DFT results

Pt4Si3Ge in Pm, -1.5% biaxial strain in the (001) plane
functional: r2SCAN meta-GGA
longest distance from Pt to its first shell of neighbours: 3.023 Å
strain normal to the (001) plane: 1.460 %

Ru₁₁Pt in Pmm2, orthorhombic, +0.75% uniaxial strain along [100]
functional: r2SCAN meta-GGA
longest distance from Pt to its first shell of neighbours: 2.729 Å
mean transverse strain: -0.188 %

Pt5Ga3 in Cmmm, at 10 GPa
functional: DFT (PBE)
longest distance from Pt to its first shell of neighbours: 3.111 Å
change in volume: -4.577 %

MnFePtCo₅ in Pmmm, orthorhombic
functional: DFT (PBE)
longest distance from Pt to its first shell of neighbours: 2.617 Å